Simulation summary

## RuGa2 (Fddd), -0.5% biaxial strain in the (001) plane
HSE06 results
calculated direct band gap: 1.504 eV
energy relative to the unstrained structure: 0.673 meV/atom
mean in-plane normal stress in the tension-positive convention: -1.643 GPa